Simulation summary

Within rev-vdW-DF2, the elementary step Si2Cl6(ads) → SiCl2SiCl3(ads) + Cl(ads) on Ni-terminated δ-Ni2Si(100) (cell axes b < a < c) at Ni precoverage of 22.9 nm⁻² (1.05 nm² cell) (remark: the saddle is mainly another motion than the bond's breaking) is found to have a Si-Cl distance in the transition state (breaking bond) of 2.08 Å, a magnitude of the transition state's imaginary frequency (rigid slab) of 55 cm-1, a net Bader charge on the adsorbate in the transition state of -0.15 e and a zero-point correction to the forward barrier of -0.01 eV.

the gas-phase dissociative electron attachment e⁻ + Co(vtms)(CO)(NO) → Co(CO)(NO)⁻ + SiMe3(vinyl) (vtms: vinyltrimethylsilane) was studied in ωB97M-V//ωB97X-D3(BJ) (remark: not checked against measurements; spin-contaminated), where its thermochemical threshold energy at 0 K equals -0.05 eV.

A surface O atom (bonded to H and 3 Y; donating an H bond to O; 0.6 Å below the adsorbate-free surface's top heavy atom) beside reacted EtOH (split into C2H5O (on Y) and H (on O)) on hydroxylated cubic bixbyite Y2O3(111) (3.1 bridging OH/nm²) (coverage 0.52 per nm²) was studied in r2SCAN ΔSCF on r2SCAN+rVV10 geometries (remark: its lab check passed, but had no case like this; other products may be lower), where its core-level O 1s binding energy (from the vacuum level of the adsorbate-free surface, calibrated to one measured line) equals 535.24 eV, its core-level O 1s binding-energy shift (relative to the substrate's own line) equals 2.35 eV, its initial-state part of the O 1s shift (relative to the substrate's own line) equals 1.15 eV and its final-state (screening) part of the O 1s shift (relative to the substrate's own line) equals 1.20 eV.

NH2 on Ru(10-15) with 0.6 p-cymene nm⁻² preadsorbed (1.69 nm² cell, cymene: p-cymene) was studied in optB88-vdW//rev-vdW-DF2 (remark: the same calculation in rev-vdW-DF2 missed its lab check on clean surfaces; the search may have missed a lower arrangement of the layer), where its formation energy (against NH3(g) and H2(g)) equals -1.25 eV.

The 11 O atoms (those within 4 Å of the defect) at an O vacancy (charge +2; the missing O was bonded to 3 In; nearest metals In at 2.3 Å, In at 2.5 Å, In at 3.2 Å, In at 3.6 Å and In at 3.7 Å) in In-Zn-O in the amorphous phase (In:Zn at. ratio 5:1) was studied in DFT (r2SCAN) (remark: not checked against measurements; a learned potential made the glass; includes a lasting rearrangement of the glass; without the cell's charged background, about 0.2 eV higher per unit of positive charge), where its mean initial-state O 1s binding-energy shift (relative to the same atoms without the defect) equals -0.03 eV.

Within r2SCAN+rVV10, one H2O molecule in amorphous organosilicate dielectric (SiCOH) averaging 0.67 methyl groups per silicon atom (simulated as Si27C18O45H54) (at one cell's bottleneck, in a ring of 12 Si and 12 O atoms, centred 2.22 Å from the nearest atom of the undisturbed glass, closest contact H to H 1.95 Å, at the transition state) (remark: the glass is a bond-switching model; a lower path may be missing) is found to have a Bader charge of the molecule of -0.03 e, a longest bond length in the molecule of 0.965 Å, a largest displacement of an atom of the glass of 0.51 Å and a strain energy of the glass of 0.32 eV.

A nearest-neighbor La_Hf–Nb_Hf pair in monoclinic HfO2 (P2_1/c) (charge +2, spin 1, about C1 symmetry, nucleus: O with 3 Hf at 2.13 to 2.29 Å and 1 O at 2.36 Å, with the most spin) was studied in r2SCAN on HSE06 geometries, where its quadrupole coupling eQVzz/h of ¹⁷O equals -11.7 MHz and its net spin on the atom (in its Voronoi cell) equals 0.679 electrons.

a capacitor stack at 0 V (film: wurtzite AlN (0001), both electrodes: Ru (0001)) (8 cation planes thick, hcp Ru strained to fit the film, abrupt single-domain model, with 1/3 N removed for each outermost cation at its top interface, polarized away from the top interface) was studied in r2SCAN+rVV10 (remark: not checked against measurements), where its out-of-plane polarization in the film's middle as a share of the bulk's equals 102 %.

Within DD-r2SCAN, Mo on In's site next to interstitial O in bixbyite In2O3 (Ia-3) (in its lowest form at each charge) (remark: the supercell may bias an open shell's anisotropy; not checked against measurements) is found to have a slope of the formation energy with tensile biaxial strain in the (001) plane (charge 0, minimum over orientations) of -25 meV/%, a slope of the formation energy with tensile biaxial strain in the (001) plane (charge 0, maximum over orientations) of -11 meV/%, a slope of the formation energy with tensile strain under uniaxial stress along [110] (charge 0, minimum over orientations) of -42 meV/% and a slope of the formation energy with tensile strain under uniaxial stress along [110] (charge 0, maximum over orientations) of 35 meV/%.

Within r2SCAN+rVV10, a gain peak (mostly the C-H stretch of CH2 bonded to C and N; the lower in wavenumber of 2 such) in the infrared difference spectrum (after less before, reacting groups only, field normal to the surface, 20 cm-1 line width) of the step O-H* + SiMe3(NC4H8) → O-SiMe2(NC4H8)* + CH4 on amorphous SiO2 with 4.1 OH/nm² (1.5 nm² cell) (remark: not checked against measurements; one small patch, and a learned potential made the glass; the product may have lower forms) is found to have an infrared intensity gained (per cell, as that of one line of the same height) of 21 km/mol.

Within LAK on r2SCAN geometries, an O atom (bonded to 2 In, 1 Ga and 1 Zn at 1.94 to 2.53 Å) in amorphous In-Ga-Zn oxide (In:Ga:Zn = 3:2:1) (defect-free, quenched sample 7) (remark: such values missed their lab check; a learned potential made the glass) is found to have a quadrupole coupling C_Q of ¹⁷O of 2.98 MHz.

Within r2SCAN+rVV10//rev-vdW-DF2, the surface reaction Si2H6(ads) → 2 SiH3(ads) on Mo(110) with 2.3 preadsorbed Cp ligands per nm² (1.75 nm² cell) (remark: the same calculation in rev-vdW-DF2 missed its lab check on clean surfaces' barriers; the path may rise further; only an estimate, as no saddle converged; the top lies below the separated reactants or products) is found to have a reverse activation barrier from the separately adsorbed products of 4.64 eV.